Simulation summary

| crystal | system | theory | remark | impurity segregation energy with respect to a substitutional lattice site in bulk NiSi (negative if bound) [eV] |
|---|---|---|---|---|
| Ti_Ni substitutional defect at the (011) twin boundary in MnP-type NiSi | substituting on the most open Ni site, one solute atom per 0.66 nm² | r2SCAN | not checked against measurements | -0.38 |